First-principles data

| Crystal | Space group | Functional | Result | measured |
|---|---|---|---|---|
| hexagonal Zr3Mo3As2P | P-62m | PBE | crystallographic density Dx 8.15 g cm⁻³; decomposition energy ΔEd (compound minus competing phases) -6 meV per atom; cohesive energy of the solid 6.08 eV per atom; N(EF) 0.41 per eV per atom | - |
| tetragonal Li2PtH4 | I4/mmm | r²SCAN+rVV10 | crystallographic density Dx 5.37 g cm⁻³; decomposition energy ΔEd (compound minus competing phases) 7 meV per atom; cohesive energy of the solid 3.13 eV per atom | - |
| PtTlBi | F-43m | PBEsol | crystallographic density Dx 13.64 g cm⁻³; N(EF) 0.44 per eV per atom | - |
| tetragonal Cs2Hf2TaF15 | P4/m | r2SCAN | crystallographic density Dx 3.71 g cm⁻³; decomposition energy ΔEd (compound minus competing phases) 124 meV per atom; cohesive energy of the solid 5.43 eV per atom | - |
| beta-lithium metagallate | - | r2SCAN | crystallographic density Dx 4.21 g cm⁻³; decomposition energy ΔEd (compound minus competing phases) -87 meV per atom; cohesive energy of the solid 4.74 eV per atom | density = 4.19 g/cm³ (orthorhombic, class 2mm) |
| Pt4Cd2Si | P4/mmm | r2SCAN | crystallographic density Dx 15.01 g cm⁻³; decomposition energy ΔEd (compound minus competing phases) 33 meV per atom; cohesive energy of the solid 4.75 eV per atom; N(EF) 0.25 per eV per atom | - |
| cubic BaThF6 | Pm-3 | r2SCAN | crystallographic density Dx 7.79 g cm⁻³; decomposition energy ΔEd (compound minus competing phases) 216 meV per atom; cohesive energy of the solid 5.82 eV per atom | BaThF6 (phase not stated): density = 6.7 g/cm³ |
| LiTmO2 | I41/amd | r2SCAN | crystallographic density Dx 7.20 g cm⁻³; decomposition energy ΔEd (compound minus competing phases) 9 meV per atom | - |